DFT results

Task: estimate the r2SCAN + T-matrix and Boltzmann transport result for a substitutional Ce impurity at the Zn site (CeZn) in indium gallium zinc oxide (R3m) (ordered host, defect charge +2, carrier scattering of phonons omitted, direction-averaged) (remark: this method missed its lab check on dopants that give free carriers; the defect's scattering is probably a little low; the real, disordered material conducts heat much less well).
Answer: phonon thermal conductivity at 300 K and a defect density of 1 × 10¹⁷ cm⁻³ 23.9 W m-1 K-1, κL at 300 K with 1 × 10¹⁸ defects/cm³ 23.5 W m-1 K-1, κL at 300 K with 1 × 10¹⁹ defects/cm³ 21.0 W m-1 K-1, lattice thermal conductivity (LTC) with 1 × 10^20 defects/cm^3 at T = 300 K 14.0 W m-1 K-1 and κph (T = 300 K, n_def = 1 × 10²¹ cm⁻³) 6.11 W m-1 K-1

Task: estimate the HSE06 (partly with r2SCAN force constants) + T-matrix and Boltzmann transport result for interstitial Ni in 4H-SiC (P63mc) (4H polytype, charge +1, 1 unpaired electron, no free-carrier scattering, averaged over directions) (remark: the same calculation in r2SCAN missed its lab check on dopants that give free carriers; the defect's scattering is probably a little low; leaves out scattering by the defect's spin or reorientation; rough, as its electronic state depends on the k-points).
Answer: phonon thermal conductivity at 300 K and a defect density of 1 × 10¹⁷ cm⁻³ 468 W m-1 K-1, κL at 300 K with 1 × 10¹⁸ defects/cm³ 443 W m-1 K-1, κL at 300 K with 1 × 10¹⁹ defects/cm³ 338 W m-1 K-1 and lattice thermal conductivity (LTC) with 1 × 10^20 defects/cm^3 at T = 300 K 174 W m-1 K-1

Q: What does HSE06 (partly with r2SCAN force constants) + T-matrix and Boltzmann transport give for Si in an interstitial position (Si_i) in corundum-type gallium oxide (direction-averaged, q = +4, n_def = 1e20 cm⁻³, carrier-phonon scattering not included) (remark: the same calculation in r2SCAN missed its lab check on dopants that give free carriers; the defect's scattering is probably a little low)?
A: The lattice thermal conductivity κL at 300 K with the defect modeled as a massless force-constant perturbation is 10.7 W m-1 K-1.